{"formula": "the reaction cyclo[CH(O)CHCHCHCHCH]* + O* → cyclo[CCH(O)CHCHCHCH]* + OH* on Ru(10-11)", "xc": "optB88-vdW//rev-vdW-DF2", "remark": "not checked against measurements", "reaction energy with each species adsorbed separately [eV]": 0.68}
{"formula": "bare Mo(110) surface", "case": "reaction C4H10O3P* → C4H9* + HO3P* at a full inhibitor layer of butylphosphonic acid (bound by BuPO3H2 → PC4H10O3* + ½ H2; 5.9 per nm²), 1.54 nm² periodic slab model", "xc": "RPBE//r2SCAN+rVV10", "remark": "r2SCAN+rVV10 missed its lab check on layers' densities and losses; a structure isn't fully relaxed; other bonds change too; the products may lie far above their lowest places", "reaction energy with products adsorbed [eV]": 5.59}